Computed values

non-crystalline SiO2 with 4.1 surface OH groups per square nanometer, reaction O-[C4H12NSi]* + MoO2Br2 → O-MoOBr2(O[C4H12NSi])* at a full inhibitor layer of bis(dimethylamino)dimethylsilane (bound by SiMe2(NMe2)2 + H* → SiC4H12N* + C2H7N; 2.1 per nm²), in-plane cell area 1.45 nm², pressure of the gas 10 Pa by transition-state theory on HSE06-D3(BJ)//r²SCAN+rVV10 (remark: not checked against measurements; one patch of a glass that a learned potential made; the product can fall back, so it assumes a further step that takes 1 s; the slab has a lower form; with estimated vibrations) => log10 of the net rate per site in s⁻¹, ignoring competing reactions (250 °C) -11.5, log10 of the net rate per site in s⁻¹, ignoring competing reactions (400 °C) -12.2, log10 of the net rate per site in s⁻¹, ignoring competing reactions (550 °C) -12.5